We ran r2SCAN+rVV10 on one W atom on free-standing pristine monolayer 1H-MoS2, at 4% biaxial tension (where it lands) and found that its Hirshfeld spin population of W, N↑ − N↓ is 0.00 μB and its total magnetization is 0 μB.

We ran r2SCAN+rVV10 on one W atom on a free-standing pristine PtSe2 monolayer with the octahedral 1T structure (transition state for permeation through the layer) (remark: the spin state depends on the k-mesh) and found that its Hirshfeld spin population of W, N↑ − N↓ is 0.88 μB and its total magnetization is 2 μB.